crystal; system; method; remark; lower bound on the magnitude of the TS imaginary frequency [cm-1]
Si0.5Ge0.5(100)-(2×1), with one H on each dimer atom; "etch step (*Ge)(*Si)Ge(OH)2 + H2O(g) + H2O(g) → (*Si)Ge(OH)3 + *GeH + H2O(g) (H2O breaking the Ge-Ge back bond, with a second H2O as the proton's relay; once the site has reacted with 1 H2O), at the Ge that starts bonded to O at 1.79, O at 1.80, Si at 2.40 and Ge at 2.44 Å, whose 2.44 Å bond breaks, 1.22 nm² cell"; r2SCAN+rVV10; one random arrangement of the alloy; 798